Computed values

| formula | case | method | remark | E_seg at the most stable site, relative to a bulk WSi2 interstitial site (negative = bound) [eV] |
|---|---|---|---|---|
| interstitial O at the coincidence interface of tetragonal WSi2(110) with Ti-terminated TiN(111) | one impurity atom per 0.71 nm², near-coincidence match of 4:9 surface cells, in-plane rotation 0.2°, misfit accommodated by straining TiN 1.2% and 0.4% | RPBE | not checked against measurements; an idealized interface, with no sites tried inside the TiN | -3.67 |